First-principles data

compound	symmetry	system	theory	remark	result	measured
InScLa2O6	P2_1/c	-	HSE06	-	V/N 13.6 Å³ per atom	-
Zn3HgMg3O7	R3m	-	HSE06	-	calculated bandgap 1.20 eV	-
NbMoSe5	P21/m	-	r²SCAN+rVV10	-	mean density of states in a window of roughly ±0.4 eV centred on EF 0.217 states/eV per atom	-
Zr3Ru4Ge4	Immm	-	PET-OMAD-S (machine-learned potential)	without LO-TO splitting	ω_max(Γ) 303 1/cm	-
Li8SnGeO8	Amm2	+4.5% shear strain between [010] and [001]	DD-RSH-CAM	-	energy at which optical absorption first reaches 10 per micrometre 7.431 eV; R at 589 nm 5.289 %; index of refraction n for 589 nm light 1.597; 589 nm extinction coefficient 0.000; index of refraction n for 193 nm light 1.778; 193 nm extinction coefficient 0.000	-
WRb2Br6	Fm-3m	in the unit cell of Rb2UBr6	HSE06	-	mean density of states in a window of roughly ±0.2 eV centred on EF 1.405 states/eV per atom	-
Cd6Se5Te	P-3m1	-	HSE06	-	mean density of states in a window of roughly ±0.4 eV centred on EF 0.086 states/eV per atom	-
Al2Zn5	I4/mmm	under 2.5 GPa	r²SCAN+SOC	-	V/N 15.0 Å³ per atom	-
SnTi4SiC2	P-6m2	-0.5% [11-20] uniaxial strain	GGA-PBEsol	-	V/N 13.5 Å³ per atom	-
VPt2SSe5	P3m1	-	r²SCAN+rVV10	-	C44 13.67 GPa; maximum local spin moment 1.616 μ_B	-
silver(III) oxide	Fdd2	biaxial ε∥ = -2%, (100) plane	GGA-PBEsol	-	harmonic mean of the directional hole effective masses 2.660 mₑ; strain energy Es 5.628 meV atom⁻¹; mean biaxial stress (tension positive) -3.485 GPa	-
CdZnK2As2	P-4m2	-	HSE06	-	crystallographic density Dx 4.277 g/cc; average nearest-neighbor distance 2.940 Å; length of lattice vector a 4.465 Å; cell length c 7.905 Å; mean distance between the potassium site and the 18 closest atoms 3.850 Å	-
graphite (carbon)	P6_3/mmc	-	mTASK	-	R at 589 nm 25.61 %; index of refraction n for 589 nm light 2.372; 589 nm extinction coefficient 1.177; index of refraction n for 193 nm light 0.796; 193 nm extinction coefficient 1.024	refractive index = 2.5 (graphite, at 589 nm)
Fe2Ba3GeO9	P-3m1	in the unit cell of Ba3Fe2SnO9	GGA-PBEsol	-	magnetization M 0.53 μ_B/atom	-
BiPd2	Cmc2_1	in the unit cell of Pd2Sb	MACE-MPA-0 (machine-learned potential)	-	incompressibility 162 GPa	-
WSe3	P-421m	-	optB88-vdW	doubtful: it includes the strain energy of another functional's geometry	relative energy vs. the P4/mbm polymorph 220.7 meV atom⁻¹	-
ZnCdMg2O4	P3m1	biaxial ε∥ = +2.4%, (0001) plane	GGA-PBEsol	-	calculated Eg (direct) 0.777 eV	-
In4CuNi2	R-3m	-	GGA-PBEsol	-	mean density of states in a window of roughly ±0.2 eV centred on EF 0.526 states/eV per atom; GH 24.41 GPa; VRH-averaged elastic modulus E 67.17 GPa; C11 117.5 GPa; C12 77.60 GPa; C13 78.74 GPa	-
Tl2KCsSe4	I4	-	HSE06	-	E_rel (reference: I422 ordering, 100% unlike pairs) -1.800 meV atom⁻¹	-
CdPb2Te3	I4/mmm	-	HSE06	-	incompressibility 42 GPa	-
C4H5N3O2	P1	-	LDA	-	calculated bandgap 2.17 eV	-
Zr2CoAu3	P4mm	on the lattice of Zr2PdAu3	GGA-PBEsol	-	magnetization M 0.12 μ_B/atom	-
TiGe2	I4/mmm	on the lattice of WGe2	GGA-PBEsol	-	mean density of states in a window of roughly ±0.2 eV centred on EF 0.861 states/eV per atom; avg. Fermi velocity vF 4.382 10⁵ m/s	-
W3Ta5	P4/mmm	-0.8% [001] uniaxial strain	r²SCAN	-	mean density of states in a window of roughly ±0.2 eV centred on EF 0.884 states/eV per atom; strain energy Es 0.700 meV atom⁻¹; tension-positive uniaxial stress -1.588 GPa	-